DFT results

V5W4S [No. 63]
functional: r²SCAN
density ρ: 11.90 g/cm³
decomposition energy (negative if stable): 59 meV/atom
atomization energy per atom: 6.09 eV per atom
DOS at E_F: 0.69 per eV per atom

Ta8WN9 [No. 160]
functional: r²SCAN
ΔE_f: -1.22 eV per atom

CoAl3 [No. 194], (21-30) surface plane, without spin polarization
functional: r²SCAN
surface formation energy: 1.55 J/m²

Sc2Hf3Co3Cu2Sn2Sb3 [Imm2]
functional: r²SCANh
calculated smallest direct gap: 0.88 eV
density ρ: 9.06 g/cm³

NaSbO2(OH)2 [No. 14]
functional: HSE
calculated VBM–CBM gap: 3.81 eV

Ni2Pd4Pt3 [No. 139]
functional: r²SCAN
ΔE_f: -0.08 eV per atom

Sb2AsS2 [No. 12]
functional: HSE
calculated VBM–CBM gap: 0.68 eV

titanium monosilicide [No. 141], (114) surface plane
functional: r²SCAN
surface formation energy: 1.81 J/m²

NaMoO3 [No. 62]
functional: r²SCAN
ΔE_f: -2.19 eV per atom

chalcopyrite copper aluminum sulfide [No. 122]
functional: an optimally tuned hybrid (PBE-based, with a spin-orbit correction)
offset of the lowest direct gap above the band gap, calculated with the optimally tuned hybrid: 0.00 eV

NiAu2F12 [R-3]
functional: r²SCAN+rVV10
sliding energy barrier: 1.56 meV Å⁻²
interlayer sliding barrier (at the harder gap if there are two): 1.56 meV Å⁻²

Li6PbCd2O6 [R-3], element: Li
functional: r²SCAN
binding energy of the most weakly bound Li atom: 2.31 eV
Li extraction potential at the weakest-binding occupied site: 2.31 V
negative of the relaxation volume of the lowest-energy Li vacancy: 2.8 Å3
M_tot(cell with one Li atom removed) − M_tot(pristine cell): 1 μ_B